At the LAK on r²SCAN geometries level, an O atom (neighbours Ga at 1.84 Å (which has 4 O), Ga at 1.97 Å (5 O), In at 2.28 Å (5 O), In at 2.45 Å (6 O); 2.19 Å from the defect) at an O vacancy (charge +1; the missing O was bonded to 1 In, 1 Ga and 1 Zn; nearest metals In at 1.9 Å, Zn at 2.1 Å, Ga at 2.3 Å, In at 3.0 Å and In at 3.4 Å) in amorphous InGaZnO4 (remark: a learned potential made the glass; it may ionize in a larger cell; this form is never the stable one in HSE06) shows a Ns↑ − Ns↓ in the atom's PAW sphere of 0.012 electrons and a p spin population ρp inside the atom's PAW sphere of 0.070 electrons.